[PBE] hexagonal SrCu2 intermetallic in #191, (11-20) facet: specific surface energy = 0.78 J m⁻²
[r²SCAN+rVV10] cubic yttrium nitride Y8N7 in #225, (100) facet: specific surface energy = 1.27 J m⁻²
[r2SCAN] B2 IrZr, (110) facet: specific surface energy = 1.36 J m⁻²
[r²SCAN+rVV10] Ac2Ni2Hg in Cmmm, (041) surface, no spin: specific surface energy = 0.95 J m⁻²
[r2SCAN] ZrGa2 in P4/nmm, (001) surface: specific surface energy = 1.37 J m⁻²
[r²SCAN+rVV10] C15 Laves phase Pd2Ba in #227, (111) facet, differently terminated: specific surface energy = 1.08 J m⁻²
[r2SCAN] CaCo2Al4Si3 in P-3m1, (0001) surface, no spin: specific surface energy = 1.21 J m⁻²
[r2SCAN] CaPtZn in Pnma, (210) surface: specific surface energy = 0.95 J m⁻²
[r²SCAN+rVV10] monoclinic lanthanum aluminum fluoride LaAlF6 in #12, (20-1) facet: specific surface energy = 0.18 J m⁻²
[r2SCAN] trigonal calcium aluminum silicide Ca3Al2Si6 in #164, (01-12) facet: specific surface energy = 0.73 J m⁻²
[PBE] CrB-type yttrium monosilicide, (010) facet: specific surface energy = 1.02 J m⁻²
[r2SCAN] CuS in P63mc, (10-10) surface: specific surface energy = 0.51 J m⁻²
[r2SCAN] hexagonal Pt5Ga intermetallic in #193, (11-20) facet: specific surface energy = 1.45 J m⁻²
[r²SCAN+rVV10] cubic LiRuGa2 intermetallic in #225, (331) facet: specific surface energy = 1.33 J m⁻²
[PBE] rock-salt indium(II) selenide in #225, (111) facet: specific surface energy = 0.11 J m⁻²
[r²SCAN+rVV10] γ-trigermanium tetranitride, (100) facet: specific surface energy = 2.20 J m⁻²